DFT results

Within r2SCAN-D4//ωB97X-D3(BJ), the gas-phase dissociative ionization e⁻ + Mo(NtBu)2Me → Mo(NtBu)Me⁺ + NtBu + 2 e⁻ (remark: not checked against measurements) is found to have a thermochemical threshold E_th(0 K) of 11.03 eV.
Within r2SCAN+rVV10, a 3-layer stack of GaS in AbbA BaaB AbbA stacking (stacking written from the bottom layer up, anion sites capitalized) is found to have a distance between neighboring atomic planes at the interface of layers 1 and 2 from the bottom of 3.205 Å and a distance between neighboring atomic planes at the interface of layers 2 and 3 from the bottom of 3.205 Å.
the gas-phase dissociation Se(SiMe3)Cl → Se(SiMe3) + Cl was studied in PBE0-D3(BJ)//ωB97X-D3(BJ) (remark: not checked against measurements), where its BDE at 0 K equals 2.67 eV.
Within r2SCAN+rVV10, a polar o-phase (Pca21) Hf0.5Zr0.5O2 (111) layer between two grounded Rh (111) contacts (4 cation planes in the ordered alloy film, lattice mismatch taken up by straining the fcc rhodium, sharp-interface monodomain model, polarization relative to the cubic fluorite parent) (remark: not checked against measurements) is found to have an algebraically smaller principal strain of the electrode made commensurate with the film (compression negative) of 0.5 % and an electrode ε_1 (higher principal value, matched to film, tensile +) of 3.2 %.
An N atom (in C4H11NSi; bonded to 2 C and Si, and to Si of the surface) of reacted SiMe3(NMe2) (split into C4H11NSi (on N and Si), H (on N) and CH3 (on Si)) on bare β-Si3N4(0001) (coverage 0.67 per nm²) was studied in r2SCAN on r2SCAN+rVV10 geometries (remark: the surface is metastable, as it has a lower form; other products may be lower), where its Bader charge on N in the ground state equals -1.63 e, its final-state partial charge on N from Bader analysis, including the charge of the core hole equals -1.40 e and its increase in the adsorbate's Bader electron population with the core hole (an overestimate of the charge transfer) equals 0.22.
Within DFT-r2SCAN, wurtzite GaN with B on 4.17% of the cation sites (stress-free, one quasi-random Ga46B2N48 cell, uniform polarization reversal through the layered hexagonal structure) (remark: the same calculation in r2SCAN+rVV10 missed its lab check; real films switch at far lower fields) is found to have an intrinsic coercive field from the maximum slope of the switching path, forward of 38.5 MV/cm and an intrinsic coercive field for backward switching, from the steepest slope of the energy path of 38.6 MV/cm.
The perfect dislocation with an angle of 60° between Burgers vector and line direction in aluminum monophosphide (AlP) in F-43m (Burgers vector 1/2⟨110⟩, line along ⟨110⟩, glide plane (111), core structure: shuffle set, with a fivefold column, dipole array with cores 18 Å apart) was studied in DFT-r2SCAN (remark: this method missed its lab check; depends a little on where the elastic correction puts the line), where its core energy relative to the lowest-energy core structure in r2SCAN, average of the Al and P cores equals 0.133 eV/Å.
Within CCSD(T)//PBE0-D3(BJ), the gas-phase reaction BMe2(CF3) → BMe2 + CF3 (remark: not checked against measurements) is found to have a bond dissociation enthalpy (BDE) at 298 K of 442.1 kJ/mol.